When MoO2I2* + AlH2* → AlH2I* + MoO2I* on Mo(110) is calculated with rev-vdW-DF2 (remark: this method puts whole depositions too far uphill; a bond is so stretched that an adsorbate may be little more than its pieces), the reaction energy at infinite separation of the adsorbed species is -0.16 eV. We ran optB88-vdW//rev-vdW-DF2 on the surface reaction CNH2_ads → CNH_ads + H_ads on single-crystal Ru(10-15) (remark: not checked against measurements) and found that its reaction energy at infinite separation of the adsorbed species is -0.69 eV. We ran rev-vdW-DF2 on r2SCAN+rVV10 geometries on the reaction Si-O + H2O → Si-OH + H-O of one molecule with one Si-O bond in SiO2 glass (representative scissile bond of 1.63 Å, attacked Si center 4-fold coordinated by O, departing O 2-fold by Si with a bond angle of 142°) (remark: the same calculation in r2SCAN+rVV10 missed its lab check on reaction energies; a learned potential made the glass) and found that its overall reaction energy from the free gas molecule and guest-free glass to the product (negative if downhill) is 0.47 eV.